DFT results

With optB88-vdW, we obtain for the (101̄0) surface plane of intermetallic LiZrTa (P6₃/mmc) (16.5 Å film) (remark: doubtful: it includes the strain energy of another functional's geometry) a surface energy per unit area of 1.47 J/m2.